With LAK on r2SCAN geometries, we obtain for an O atom (bonded to 3 In and 1 Zn at 2.07 to 2.24 Å) in amorphous InGaZnO$_{4}$ cooled from the melt at 270 K/ps (pristine, quenched model 6) (remark: such values missed their lab check; a learned potential made the glass) a ¹⁷O C_Q of -3.03 MHz.